Computed values

crystal, symmetry, theory, mean Sc Bader volume [Å^3], mean Ti Bader volume [Å^3], mean Sb Bader volume [Å^3]
ScTi3Sb2, I4mm, r2SCAN, 12.2, 14.2, 32.8